DFT results

MoF6(a) → MoF5(a) + F(a) on the Mo(110) surface with a preadsorbed hydrogen density of 5.3 atoms/nm², lateral cell area: 1.12 nm² by RPBE//rev-vdW-DF2 (remark: any barrier to entering the layer is left out; DFT didn't follow the whole path; the saddle is mainly another motion than the bond's breaking; further bonds break past the saddle) -> transition-state level on the energy profile, with the gas-phase reactant as zero -0.79 eV
the reaction Ru(C6H6)(chd)* → Ru(cyclo[CCHCHCHCHCH])(chd)* + H* on Ru(0001) precovered with 3.8 CO per nm², 1.59 nm² cell, chd: 1,3-cyclohexadiene by RPBE//rev-vdW-DF2 (remark: any barrier to entering the layer is left out) -> transition-state level on the energy profile, with the gas-phase reactant as zero 0.87 eV
N2H4* → NH2NH* + H* on acac-precovered Rh(111) (1.9 acac/nm²), 1.57 nm² cell, acac: acetylacetonate by r2SCAN+rVV10//rev-vdW-DF2 (remark: the same calculation in rev-vdW-DF2 missed its lab check on clean surfaces' barriers; the barrier may be too high, as the path starts above the reactants' lowest state; any barrier to entering the layer is left out; the slab's lower magnetic state isn't used) -> transition-state level on the energy profile, with the gas-phase reactant as zero -0.90 eV
CO2* → CO* + O* on Si-terminated tetragonal MoSi2(112) with 7.3 O/nm² preadsorbed, lateral cell area: 1.24 nm² by RPBE//rev-vdW-DF2 (remark: the layer has a lower arrangement that the search missed; the surface itself rearranges; counts from the reactant's rearranged layer; the top may be too high, as its layer is in a higher form than the reactant's; may include a further rebuilding of the surface; any barrier to entering the layer is left out; only an estimate, as no saddle converged) -> transition-state level on the energy profile, with the gas-phase reactant as zero 0.24 eV